DFT results

Within rev-vdW-DF2, NbMoTe4 (Amm2) (+1.6% uniaxial strain along [100]) is found to have a theoretical band gap of 0.0 eV. C6H14N4O4S2 (P-1) was studied in rVV10, where its theoretical band gap equals 2.2 eV. Within HSE12, NaTe (P63/mmc) (at 0.5 GPa) (remark: doubtful: the cell's symmetry or starting geometry may have kept it from a lower structure) is found to have a theoretical band gap of 0.0 eV. Within r²SCAN+D3(BJ), C3S8 (P-1) is found to have a theoretical band gap of 1.6 eV. CuNi3Sn3 (Cm) was studied in DFT-HSE06, where its theoretical band gap equals 0.0 eV. Within WC, SrCaMg4O6 (C2/m) (+1.5% biaxial strain in the (001) plane, other dimensions held) is found to have a theoretical band gap of 3.1 eV. Zr3Pd5 (P4/mmm) (+2.25% uniaxial strain along [110]) was studied in DFT-PBEsol, where its theoretical band gap equals 0.0 eV. Cs2NaNF6 (Fm-3m) was studied in DFT-HSE06, where its theoretical band gap equals 4.2 eV. TaMn2In (P4/mmm) (AFM, alternating (100) planes) was studied in DFT-PBEsol, where its theoretical band gap equals 0.0 eV. PF3 (Ama2) (under biaxial strain of -0.75% in the (100) plane) was studied in PBEsol+D3, where its theoretical band gap equals 5.7 eV. Within DFT (LDA), Ti3Sn (Pm-3m) (under biaxial strain of -0.8% in the (001) plane) is found to have a theoretical band gap of 0.0 eV. TlRbLa2O4 (P-6m2) (on the lattice of CsRbLa2O4) was studied in LDA (VWN), where its theoretical band gap equals 2.0 eV.